First-principles data

| Crystal | Case | Functional | Remark | Initial-state contribution to the Zn 1s binding energy shift from the average over Zn atoms in the defect-free film [eV] | ΔE_B(Zn 1s, initial state) with respect to the same site in the defect-free cell [eV] |
|---|---|---|---|---|---|
| low-density a-InGaZnO4 model with ρ = 5.24 g·cm⁻³ | Zn atom (bonded to 4 O; to 5 O without the defect; 2.43 Å from the defect) at an O vacancy (charge 0; the missing O was bonded to 1 In, 1 Ga and 2 Zn; nearest metals Ga at 1.5 Å, In at 1.9 Å, Zn at 2.4 Å, Zn at 2.5 Å and Zn at 3.6 Å) | r2SCAN meta-GGA | not checked against measurements; a learned potential made the glass; with the core hole its sign may differ | 0.55 | 0.33 |